Simulation summary

- MgSb2O4 (P42/mbc), Sn on Sb's site: HSE06 (remark: further charges may be stable) charge-state transition level (0/-1) referenced to the VBM 1.36 eV, charge-state transition level (0/-1) under the CBM 2.07 eV
- 15R-ZnS (R3m), P(S) defect, on the 3a site, fractional coordinates 0, 0, 0.32: r2SCAN with HSE06 band edges (remark: further charges may be stable) charge-state transition level (0/-1) referenced to the VBM 1.07 eV, charge-state transition level (0/-1) under the CBM 2.35 eV; vs lab value: ZnS (phase not stated): defect level above the valence band = 550 meV (for P, acceptor)
- 4H-SiC (P63mc), F on C's site next to Mg on Si's site: r²SCAN (remark: at or just beyond a band edge in HSE06) charge-state transition level (+2/+1) referenced to the VBM -0.27 eV
- Zn2SiO4 phase III, Eu(Zn) defect: r2SCAN with HSE06 band edges charge-state transition level (+1/0) referenced to the VBM 2.89 eV, charge-state transition level (+1/0) under the CBM 1.81 eV
- monoclinic HfO2 (P21/c), In on Hf's site next to La on Hf's site: r²SCAN (remark: the host may rearrange around In_Hf–La_Hf(0)) charge-state transition level (0/-2) referenced to the VBM 0.52 eV
- MgTe (F-43m), Cu(Mg) defect: r2SCAN+rVV10 with HSE06 band edges charge-state transition level (+1/0) referenced to the VBM 0.21 eV, charge-state transition level (+1/0) under the CBM 3.12 eV, charge-state transition level (0/-1) referenced to the VBM 1.09 eV, charge-state transition level (0/-1) under the CBM 2.24 eV
- Cu2CdGeTeSe3 (Cm), Mg(Cu) defect: HSE06 (remark: further charges may be stable) charge-state transition level (+1/0) referenced to the VBM 0.80 eV, charge-state transition level (+1/0) under the CBM 0.00 eV
- 1:2 ordered perovskite Ba3MgTa2O9, V(O) defect, atomic position 6i: 0.17, 0.83, 0.68: r2SCAN with HSE06 band edges (remark: further charges may be stable) charge-state transition level (+2/+1) referenced to the VBM 3.41 eV, charge-state transition level (+2/+1) under the CBM 1.45 eV, charge-state transition level (+1/0) referenced to the VBM 4.21 eV, charge-state transition level (+1/0) under the CBM 0.65 eV